bare amorphous Al2O3, surface Al atom (bonded to 5 O, and to F of the adsorbate; 0.9 Å below the adsorbate-free surface's top heavy atom) beside reacted WF6 (split into F5W (on Al and O) and F (on Al)), coverage 0.90 per nm² by PBEsol ΔSCF on r2SCAN+rVV10 geometries (remark: its lab check passed, but had no case like this; one small patch, and a learned potential made the glass; other products may be lower) → core-level Al 2p3/2 binding-energy shift (relative to the substrate's own line) 0.77 eV
pristine AlN (101̄0) facet, surface Al atom (bonded to 3 N, and to N of the adsorbate; level with the adsorbate-free surface's top heavy atom; Al-N 1.85 to 1.97 Å, Al-adsorbate N 1.95 Å) beside reacted Ta(NMe2)5 (split into C8H24N4Ta (on Al and N) and C2H6N (on Al)), θ = 0.59 nm⁻² by r2SCAN ΔSCF on r2SCAN+rVV10 geometries (remark: its lab check passed, but had no case like this; other products may be lower) → core-level Al 2p3/2 binding-energy shift (relative to the substrate's own line) 1.06 eV, initial-state part of the Al 2p3/2 shift (relative to the substrate's own line) 1.05 eV, final-state (screening) part of the Al 2p3/2 shift (relative to the substrate's own line) 0.01 eV